DFT results

1. Hf₂TaTi₃N₆ (space group R32): r2SCAN density 10.18 g/cm³, mean distance to the nearest neighbour 2.164 Å, lattice constant a 5.227 Å, lattice constant c 15.84 Å, mean distance from the Ti site to its 6 nearest neighbours 2.161 Å
2. beta-TeO₃, -3% biaxial strain in the (11-20) plane: HSE06 calculated smallest direct gap 3.383 eV
3. Cu₂GeS₃ (space group P31m): PET-OMat-S (machine-learned potential) bulk modulus 67 GPa
4. CsNaZnS₂ (space group I4̄m2): LDA+U calculated band gap 2.07 eV
5. LaCuPt2Zn2 (space group Cccm): SevenNet-0 (machine-learned potential) bulk modulus 130 GPa
6. Ti₄W (space group I4/m): r2SCAN density of states within about 0.2 eV of the Fermi level 1.516 states/eV per atom
7. Cd₄MnSe₂Te₃ (space group Imm2): vdW-DF2 (remark: not the ground state; doubtful: it includes the strain energy of another functional's geometry) formation energy -0.41 eV per atom
8. half-Heusler LuNiSb: PBEsol highest zone-centre vibration of the computed cell 196.4 cm⁻¹
9. wurtzite-kesterite Ag₂ZnSnS₄, +0.75% biaxial strain in the (001) plane: HSE06 calculated band gap 1.82 eV
10. WHfS₃Se (space group P3m1): MGGAC calculated band gap 0.00 eV
11. Be₂Cd₃STe₄ (space group R3m): HSE06 calculated smallest direct gap 1.373 eV
12. Ir₂AsPO₈ (space group Imm2): r2SCAN magnetic moment 0.00 μB per atom
13. Cu₃PSe₄ (space group P4̄3m): r2SCAN formation energy -0.17 eV per atom
14. Mg2Cd3S5 (space group R-3m), +1% biaxial strain in the (10-10) plane: WC calculated smallest direct gap 1.231 eV
15. ScGaAl2N4 (space group P-42m): PET-MAD-S 1.6+D3(BJ) (machine-learned potential) (remark: without LO-TO splitting) highest zone-center phonon 733 cm⁻¹
16. Ti2Pt2GeSi (space group P-4m2): PBEsol formation energy -0.94 eV per atom